Simulation summary

compound & case & theory & remark & O 1s BE shift vs. mean O BE of the defect-free film [eV] \\
\hline
a-InGaZnO4 at a low density of 5.53 g/cm³ & O atom (neighbours Ga at 1.82 Å (which has 4 O), Ga at 1.89 Å (3 O), In at 2.06 Å (5 O); 3.01 Å from the defect) at an O vacancy (charge 0; the missing O was bonded to 2 In, 1 Ga and 1 Zn; nearest metals Ga at 1.4 Å, Zn at 1.6 Å, In at 2.5 Å, In at 2.9 Å and Ga at 3.1 Å) & HSE06 ΔSCF on r2SCAN geometries & not checked against measurements; a learned potential made the glass & 0.55 \\